DFT results

r2SCAN run on trigonal NaScSSe (P3m1) finished: formation energy = -1.86 eV atom⁻¹